Simulation summary

[r2SCAN ΔSCF on r2SCAN+rVV10 geometries] pristine surface of amorphous HfO2, O atom (in C2H3O2; bonded to C; accepting an H bond from O) of reacted acetic acid (split into C2H3O2 (on Hf) and H (on O)), adsorbate coverage of 0.84 per nm² (remark: not checked against measurements; one small patch, and a learned potential made the glass; other products may be lower): chemical shift ΔE_b of the oxygen 1s binding energy relative to oxygen bonded to carbon in AcOH vapour = -1.23 eV, O 1s BE shift, initial-state part (reference: O bonded to C in gas-phase AcOH) = 0.33 eV, core-hole screening part of the O 1s CLS relative to O bonded to C in an isolated AcOH molecule = -1.56 eV
[transition-state theory on r2SCAN+rVV10] amorphous ZrSiO4, one Ne atom, at one cell's bottleneck, in a ring of 5 Zr, 4 Si and 9 O atoms, centred 2.06 Å from the nearest atom of the undisturbed glass, closest contact Ne to O 2.34 Å (remark: not checked against measurements; a learned potential made the glass; uncertain by an order of magnitude or more; a real film may be far more permeable): log10 permeability coefficient (mol m⁻¹ s⁻¹ Pa⁻¹) for that cell at 25 °C, dilute gas = -27.3, log10 permeability coefficient (mol m⁻¹ s⁻¹ Pa⁻¹) for that cell at 200 °C, dilute gas = -22.3, log10 permeability coefficient (mol m⁻¹ s⁻¹ Pa⁻¹) for that cell at 400 °C, dilute gas = -19.8, log10 permeability coefficient (mol m⁻¹ s⁻¹ Pa⁻¹) for that cell at 900 °C, dilute gas = -17.2
[DD-r2SCAN] hexagonal gallium nitride, nearest-neighbor Cd_Ga–V_N pair, energetically preferred configuration in each charge state (remark: not checked against measurements): (2+/0) defect level above the top of the valence band = 0.77 eV, pressure coefficient of the (+2/0) charge transition level with respect to the valence band edge = -37 meV/GPa, ∂(E_CBM − ε(+2/0))/∂P = 75 meV/GPa
[RPBE//r2SCAN+rVV10] α-cristobalite SiO2(101) slab with 4.9 single Si–OH groups per square nanometer of surface, reaction O-H* + SiH3(NEt2) → O-SiH3* + HNEt2 (first ligand exchange), cell area 1.63 nm² (remark: not checked against measurements): energy change on reactant adsorption (adsorbed minus separated) = 0.01 eV, final-state energy with the by-product desorbed, referenced to the isolated reactants = -0.65 eV, reaction energy from separated reactants to separated products at the most favorable site found = -0.64 eV, energy of the adsorbed products relative to the separated reactants, prior to desorption = -0.34 eV, energy required to desorb the gaseous product = -0.31 eV
[DD-r2SCAN] cubic gallium arsenide, Rh_i defect, energetically preferred configuration in each charge state: lowest principal value of the defect elastic dipole, q = -1, Fermi energy at the valence-band maximum (expansion positive) = 5.0 eV, median eigenvalue of P_ij for q = -1 and E_F = E_v (positive = lattice expansion) = 5.0 eV, elastic dipole tensor, max. principal value (q = -1, E_F at VBM, > 0 for expansion) = 5.6 eV
[ωB97M-V/C-PCM//B3LYP-D4] Si-H bond oxidation by CH3CO3H with HF in aqueous solution, SiH(GeH3)2-H cluster model of SiGe, 3 extra explicit H2O, preassociated etchant at 1 mol/L, concerted oxidation (remark: this method missed its lab check): G_rel of the reactant complex (RC) at 25 °C, with the infinitely separated reactants set to zero = 48.2 kJ mol⁻¹, transition-state free energy at 25 °C referenced to infinitely separated reactants (Si–O and H–O bonds formed, Si–H and O–O bonds broken, 4 H transferred) = 145.1 kJ mol⁻¹, Gibbs free energy of the product complex relative to the separated reactants at 25 °C = -389.8 kJ mol⁻¹
[RPBE//r2SCAN+rVV10] Nb(110) with 7.3 F per nm² on its terrace, etch step *NbF3 + *F → NbF4(g) (the Nb is an adatom, and takes F from the terrace), 1.23 nm² cell (remark: not checked against measurements; the saddle may be that of another motion): activation energy barrier = 0.39 eV, energy barrier of the back reaction from the adsorbed products = 0.45 eV
[r2SCAN with half a core hole] amorphous In-Ga-Zn oxide (In:Ga:Zn = 5:1:3), mean spectrum of 8 random O atoms, defect-free, quenched sample 6, 1 eV broadening, energy scale calibrated to ZnO's measured peak (remark: not checked against measurements; a learned potential made the glass): O K-edge absorption cross section at the 1st of 2 peaks = 0.91 Mb, X-ray absorption cross-section σ at the 2nd of 2 O K-edge peaks = 0.92 Mb
[r2SCAN+rVV10] ZrCl4 on unpassivated, bare Re(0001), molecular adsorbate, areal density 0.95 nm⁻²: shortest bond from adsorbate Zr to surface Re = 2.69 Å, shortest bond from adsorbate Cl to surface Re = 2.60 Å, largest Zr-Cl bond length change, adsorbed minus free molecule = 0.237 Å
[RPBE on rescaled r2SCAN geometries] TiSi2 (titanium disilicide) [Fddd, No. 70], free-standing (010) slab, 0.62 nm thick,, shortest axis: a, longest axis: c, atomic layers: 9, termination: Si on both faces (cut 0.72 Å above the next Ti layer), top-face adsorbate: ordered F, coverage: 4.9 atoms/nm² (remark: this method missed its lab check on elements' work functions): mean work function φ (upper and lower surfaces) = 5.09 eV
[PBEsol] rock salt GaN with Cr on 25% of the cation sites, stress-free, one quasi-random Ga36Cr12N48 cell (remark: the same calculation in HSE06 missed its lab check; an electronic state is unsure): calculated band gap (counting any defect levels) = 0.13 eV
[optB88-vdW//rev-vdW-DF2] HI adsorbed on the Mo(110) surface with 2.3 preadsorbed acetylacetonate ligands per nm², 1.75 nm² cell, acac: acetylacetonate (remark: the same calculation in rev-vdW-DF2 missed its lab check on clean surfaces; the layer has a lower arrangement that the search missed): adsorption energy (negative values indicate binding) = -0.51 eV
[HSE06 on r2SCAN geometries] amorphous Ga-Zn oxide (Ga:Zn = 1:1), Zn atom (bonded to 3 O; to 4 O without the defect; 1.88 Å from the defect) at an O vacancy (charge 0; the missing O was bonded to 1 Ga and 3 Zn; nearest metals Zn at 1.5 Å, Zn at 1.6 Å, Zn at 1.9 Å, Ga at 1.9 Å and Zn at 3.7 Å) (remark: such values missed their lab check; a learned potential made the glass): C_Q (e²qQ/h) of ⁶⁷Zn = -23.6 MHz
[LAK on r2SCAN geometries] amorphous InGaZnO_x (In/Ga/Zn molar ratio 3/2/1), Ga atom (bonded to 4 O; 3.90 Å from the defect) at an O vacancy holding two H (charge 0; as two H on metals; the missing O was bonded to 1 In, 1 Ga and 1 Zn; nearest metals Ga at 1.8 Å, Zn at 1.9 Å, In at 2.2 Å, Ga at 3.2 Å and Ga at 3.5 Å) (remark: such values missed their lab check; a learned potential made the glass): C_Q(⁷¹Ga) = 21.9 MHz
[HSE06] cubic boron arsenide [F-43m, No. 216], Au_B defect: zero-phonon line (ZPL) for hole capture at q = -1 = 0.92 eV, Franck–Condon relaxation energy on hole trapping by the -1 charge state = 0.10 eV, avg. phonon energy (h⁺ capture at q = -1) = 67 meV, Huang–Rhys factor (lower bound) for hole capture in the -1 charge state = 1.5, classical barrier height E_b for nonradiative h⁺ capture at q = -1 = 1.64 eV, luminescence band maximum for radiative capture of a hole by the defect with charge -1 = 0.82 eV
[ωB97M-V//ωB97X-D3(BJ)] gas-phase dissociative electron attachment e⁻ + BMe3(thf) → BMe2(thf) + CH3⁻, thf: tetrahydrofuran (remark: not checked against measurements): thermochemical onset at 0 K = 4.27 eV
[PBEsol on r2SCAN geometries] ZrC (zirconium carbide) [Fm-3m, No. 225], Si impurity, Δμ_i ≤ 0 and vacancy E_f ≥ 0 as the only bounds on the rich limits, no limits from other compounds (remark: not checked against measurements): equilibrium activation energy for diffusion by the interstitial mechanism, relative to its most stable site (Zr-rich limit) = 5.58 eV, equilibrium activation energy for diffusion by the interstitial mechanism, relative to its most stable site (C-rich limit) = 4.61 eV
[r2SCAN] PtAl2 (platinum dialuminide) [Fm-3m, No. 225], Co_Pt defect (remark: not checked against measurements): Co impurity formation energy, referenced to bulk Co and bulk Pt = 2.37 eV
[r2SCAN+rVV10] GeH4 on the clean wurtzite ZnO(10-10) surface, molecular adsorbate, areal density 0.75 nm⁻² (remark: at best metastable, as a reacted form is lower in r2SCAN+rVV10): net Bader charge of the adsorbate = 0.08 e, vacuum level shift upon adsorption = -0.46 eV
[HSE06] a Ge vacancy near the interface of SiO2 on Ge(001), 2.0 Å into the Ge from interface 1, at a site bonded to 4 Ge (remark: one site in one model): net spin moment, q = -4 = 0.00 μ_B, shortest distance between Ge atoms on opposite sides of the vacancy, charge state -4 = 3.08 Å, largest local magnetic moment by Hirshfeld analysis, on Ge, charge state -4 = -0.05 μ_B
[RPBE] isolated Co adatom on Cu(100) with 25% Cr in the top layer (remark: the same calculation in r2SCAN+rVV10 missed its lab check on metal adatoms; the added element's arrangement is assumed): adatom binding energy relative to the free atom (negative = bound) = -2.813 eV
[r2SCAN] ZrSi2 (zirconium disilicide) [Cmcm, No. 63], calcium diffusing by the vacancy mechanism, replacing Si, paired with a vacancy on the Si sublattice, axis lengths c < a < b (remark: this method missed its lab check): diffusion activation energy at constant vacancy concentration = 0.80 eV
[RPBE//rev-vdW-DF2] reaction Ru(EtCp)(dmpd)* → Ru(EtCp)* + dmpd* on Ru(0001) precovered with 7.5 NH per nm², 1.59 nm² cell, dmpd: 2,4-dimethylpentadienyl (remark: the layer has a lower arrangement that the search missed; DFT didn't follow the whole path; the reactant is unbound in this method, so this means little): forward activation barrier from the adsorbed reactant = 2.84 eV
[r2SCAN+rVV10] zinc blende AlN co-doped with 4.17% In and 4.17% Lu on the cation sites, cell and ions relaxed to zero stress, single Al44In2Lu2N48 SQS cell (remark: not checked against measurements): unit-cell edge length a = 4.420 Å